DFT results

Sc₄Co₃ [R3̄m] by SevenNet-0 (machine-learned potential) → Voigt–Reuss–Hill shear modulus 27.31 GPa, Hill-averaged Young's modulus 73.84 GPa, elastic constant C11 133.4 GPa, elastic constant C12 76.34 GPa, elastic constant C13 66.86 GPa, elastic constant C33 87.58 GPa
RbAgSiCl₆ [P312] by SevenNet-0+D3(BJ) (machine-learned potential) → Voigt–Reuss–Hill shear modulus 3.86 GPa, Hill-averaged Young's modulus 10.75 GPa, elastic constant C11 26.90 GPa, elastic constant C12 18.90 GPa, elastic constant C13 12.26 GPa, elastic constant C33 16.76 GPa
Sn₈Ge₃Pb₅ [Pm] by PET-OMAD-S (machine-learned potential) → Voigt–Reuss–Hill shear modulus 15.08 GPa, Hill-averaged Young's modulus 39.94 GPa, νH 0.324, aggregate compressional wave velocity VP 2.951 km s⁻¹, transverse acoustic velocity vT in polycrystalline form 1.505 km s⁻¹, Debye temperature ΘD from the average sound velocity 154.4 K
Tl₂TeCl₄I₂ [I4/m] by PET-OMat-S (machine-learned potential) → Voigt–Reuss–Hill shear modulus 3.54 GPa, Hill-averaged Young's modulus 9.18 GPa, elastic constant C11 11.36 GPa, elastic constant C12 3.10 GPa, elastic constant C13 6.22 GPa, elastic constant C33 18.49 GPa
Mn4Fe8NiPd [C2] by MACE-MPA-0 (machine-learned potential) → Voigt–Reuss–Hill shear modulus 73.62 GPa, Hill-averaged Young's modulus 182.8 GPa, νH 0.241, aggregate compressional wave velocity VP 5.073 km s⁻¹, transverse acoustic velocity vT in polycrystalline form 2.962 km s⁻¹, Debye temperature ΘD from the average sound velocity 430.1 K
HfMoFe [Imma] by SevenNet-0 (machine-learned potential) → Voigt–Reuss–Hill shear modulus 40.09 GPa, Hill-averaged Young's modulus 111.1 GPa, νH 0.386, aggregate compressional wave velocity VP 4.357 km s⁻¹, transverse acoustic velocity vT in polycrystalline form 1.880 km s⁻¹, Debye temperature ΘD from the average sound velocity 250.3 K
ScInGa₂O₆ [Imm2] by PBEsol → Voigt–Reuss–Hill shear modulus 77.96 GPa, Hill-averaged Young's modulus 205.7 GPa, νH 0.319, aggregate compressional wave velocity VP 7.103 km s⁻¹, transverse acoustic velocity vT in polycrystalline form 3.660 km s⁻¹
Zr₄TiC₄ [I4/m] by PET-OMat-S (machine-learned potential) → Voigt–Reuss–Hill shear modulus 126.0 GPa, Hill-averaged Young's modulus 303.8 GPa, elastic constant C11 334.6 GPa, elastic constant C12 87.76 GPa, elastic constant C13 79.21 GPa, elastic constant C33 387.5 GPa
In6GaAs7 [R3] by SevenNet-l3i5+D3(BJ) (machine-learned potential) → Voigt–Reuss–Hill shear modulus 22.40 GPa, Hill-averaged Young's modulus 59.28 GPa, elastic constant C11 88.71 GPa, elastic constant C12 41.05 GPa, elastic constant C13 37.61 GPa, elastic constant C33 92.39 GPa
NbW₃Co₈ [P4̄m2] by SevenNet-l3i5 (machine-learned potential) → Voigt–Reuss–Hill shear modulus 82.18 GPa, Hill-averaged Young's modulus 224.6 GPa, elastic constant C11 447.2 GPa, elastic constant C12 175.2 GPa, elastic constant C13 218.7 GPa, elastic constant C33 398.7 GPa
InAsS3Se [P1] by PBEsol → Voigt–Reuss–Hill shear modulus 10.17 GPa, Hill-averaged Young's modulus 25.83 GPa, νH 0.270, aggregate compressional wave velocity VP 2.874 km s⁻¹, transverse acoustic velocity vT in polycrystalline form 1.613 km s⁻¹
Co₆ZrSi₄ [P6̄m2] by PET-OMat-S (machine-learned potential) → Voigt–Reuss–Hill shear modulus 113.7 GPa, Hill-averaged Young's modulus 287.6 GPa, elastic constant C11 338.0 GPa, elastic constant C12 132.2 GPa, elastic constant C13 137.6 GPa, elastic constant C33 342.1 GPa
C₃I₃N₃ [R3̄c] by rVV10 → Voigt–Reuss–Hill shear modulus 8.57 GPa, Hill-averaged Young's modulus 22.11 GPa, νH 0.290
IrCo₂PtAl₄ [R3̄m] by MACE-MPA-0 (machine-learned potential) → Voigt–Reuss–Hill shear modulus 69.03 GPa, Hill-averaged Young's modulus 185.2 GPa, elastic constant C11 315.3 GPa, elastic constant C12 146.1 GPa, elastic constant C13 121.1 GPa, elastic constant C33 340.7 GPa
GeBi₂Sb₂Se₇ [P3̄m1] by LDA → Voigt–Reuss–Hill shear modulus 31.89 GPa, Hill-averaged Young's modulus 78.66 GPa, elastic constant C11 105.7 GPa, elastic constant C12 27.38 GPa, elastic constant C13 31.39 GPa, elastic constant C33 62.35 GPa
ZrGeO₄ [I4̄m2] by rigid-ion Morse (force field) (remark: doubtful: it relaxed to a cell whose proportions differ from the given one's by over 8%) → Voigt–Reuss–Hill shear modulus 82.69 GPa, Hill-averaged Young's modulus 220.1 GPa, elastic constant C11 437.3 GPa, elastic constant C12 125.3 GPa, elastic constant C13 143.6 GPa, elastic constant C33 285.5 GPa
Na₄WO₅ [I4] by PBEsol → Voigt–Reuss–Hill shear modulus 27.64 GPa, Hill-averaged Young's modulus 68.70 GPa, elastic constant C11 79.72 GPa, elastic constant C12 29.12 GPa, elastic constant C13 37.39 GPa
Mg₄Hf₄Cu₃AgIn₄ [P4̄3m] by PET-MAD-S 1.6 (machine-learned potential) → Voigt–Reuss–Hill shear modulus 32.36 GPa, Hill-averaged Young's modulus 86.43 GPa, elastic constant C11 112.7 GPa, elastic constant C12 74.91 GPa, elastic constant C44 46.37 GPa, νH 0.335
Sc₄WMn₅ [P4/mmm] by r2SCAN (remark: doubtful: the cells may be in different spin or electronic states, so their differences needn't come from the stated change) → Voigt–Reuss–Hill shear modulus 41.78 GPa, Hill-averaged Young's modulus 103.8 GPa, elastic constant C11 117.6 GPa, elastic constant C12 21.70 GPa, elastic constant C13 57.19 GPa, elastic constant C33 101.4 GPa
CaH₂ [P4/nmm] by HSE06 → Voigt–Reuss–Hill shear modulus 32.09 GPa, Hill-averaged Young's modulus 77.66 GPa, νH 0.210, aggregate compressional wave velocity VP 6.761 km s⁻¹, transverse acoustic velocity vT in polycrystalline form 4.097 km s⁻¹, Debye temperature ΘD from the average sound velocity 585.8 K
HfVCo2B6 [C2/m] by MACE-MPA-0 (machine-learned potential) → Voigt–Reuss–Hill shear modulus 170.8 GPa, Hill-averaged Young's modulus 428.6 GPa, νH 0.255, aggregate compressional wave velocity VP 8.015 km s⁻¹, transverse acoustic velocity vT in polycrystalline form 4.599 km s⁻¹, Debye temperature ΘD from the average sound velocity 745.9 K
ScPt₂Ni [I4/mmm] by HSE06 (remark: doubtful) → Voigt–Reuss–Hill shear modulus 84.78 GPa, Hill-averaged Young's modulus 219.7 GPa, elastic constant C11 297.0 GPa, elastic constant C12 89.12 GPa, elastic constant C13 141.5 GPa, elastic constant C33 275.3 GPa
Ta₆PdAu [P4/mmm] by PET-OMAD-S (machine-learned potential) → Voigt–Reuss–Hill shear modulus 55.96 GPa, Hill-averaged Young's modulus 153.3 GPa, elastic constant C11 241.3 GPa, elastic constant C12 200.3 GPa, elastic constant C13 157.4 GPa, elastic constant C33 250.6 GPa
Ti2Nb2WRu3 [I4mm] by MACE-MPA-0 (machine-learned potential) → Voigt–Reuss–Hill shear modulus 80.87 GPa, Hill-averaged Young's modulus 215.9 GPa, highest zone-center phonon frequency of the computed cell 290.7 cm⁻¹, energy difference ΔE with respect to the P4mm arrangement having 17% dissimilar-atom pairs -22.86 meV/atom, νH 0.335, aggregate compressional wave velocity VP 5.661 km s⁻¹
C₂₀H₂₈Br₂O₄ [P2₁/c] by rVV10 → Voigt–Reuss–Hill shear modulus 3.99 GPa, Hill-averaged Young's modulus 10.85 GPa, νH 0.360
Ac₂SiCl₂ [P3̄m1] by rev-vdW-DF2 → Voigt–Reuss–Hill shear modulus 24.16 GPa, Hill-averaged Young's modulus 62.09 GPa, elastic constant C11 84.36 GPa, elastic constant C12 36.74 GPa, elastic constant C13 37.17 GPa
Mn₂GeSe₄ [I4̄2m] by PBEsol → Voigt–Reuss–Hill shear modulus 13.85 GPa, Hill-averaged Young's modulus 35.74 GPa, largest local magnetic moment (spin contribution) 3.877 μ_B, νH 0.290, aggregate compressional wave velocity VP 3.074 km s⁻¹
ZnPb2S2Se [C2] by PET-OMAD-S (machine-learned potential) → Voigt–Reuss–Hill shear modulus 23.00 GPa, Hill-averaged Young's modulus 59.38 GPa, νH 0.291, aggregate compressional wave velocity VP 3.311 km s⁻¹, transverse acoustic velocity vT in polycrystalline form 1.798 km s⁻¹, Debye temperature ΘD from the average sound velocity 206.4 K
K₃Mg₂F₇ [I4/mmm] by PET-MAD-S 1.6 (machine-learned potential) → Voigt–Reuss–Hill shear modulus 36.47 GPa, Hill-averaged Young's modulus 91.65 GPa, elastic constant C11 127.2 GPa, elastic constant C12 32.15 GPa, elastic constant C13 33.23 GPa, elastic constant C33 113.8 GPa
Ba₂AlTaO₆ [Fm3̄m] by MACE-MPA-0+D3(BJ) (machine-learned potential) → Voigt–Reuss–Hill shear modulus 101.2 GPa, Hill-averaged Young's modulus 253.2 GPa, νH 0.251, aggregate compressional wave velocity VP 6.367 km s⁻¹, transverse acoustic velocity vT in polycrystalline form 3.670 km s⁻¹, Debye temperature ΘD from the average sound velocity 518.8 K
HgZnSeTe [Pmm2] by Stillinger-Weber (force field) → Voigt–Reuss–Hill shear modulus 20.52 GPa, Hill-averaged Young's modulus 54.86 GPa, νH 0.337, aggregate compressional wave velocity VP 3.451 km s⁻¹, transverse acoustic velocity vT in polycrystalline form 1.712 km s⁻¹, Debye temperature ΘD from the average sound velocity 188.3 K
Rb2AsGeH [P21/m] by PBEsol → Voigt–Reuss–Hill shear modulus 9.38 GPa, Hill-averaged Young's modulus 24.56 GPa, νH 0.309, aggregate compressional wave velocity VP 2.977 km s⁻¹, transverse acoustic velocity vT in polycrystalline form 1.565 km s⁻¹